Compound; Symmetry; Method; Remark; E_mix (ref. Mg₂CdZnO₄ and Mg₂CdZnS₄, both Pm) [meV per atom]
Mg₂CdZnSO₃; Pm; r2SCAN meta-GGA; doubtful: it includes the strain energy of another functional's geometry; 23.40